amorphous Ga-Zn oxide (Ga:Zn = 2:1), 24 Zn atoms, defect-free, quenched sample 3
functional: DFT (r2SCAN)
remark: not checked against measurements; a learned potential made the glass
mean initial-state Zn 1s BE shift of the 16 atoms with 4 O nearest neighbors (vs. the overall Zn mean): -0.07 eV
mean initial-state Zn 1s BE shift of the 5 atoms with 5 O nearest neighbors (vs. the overall Zn mean): 0.06 eV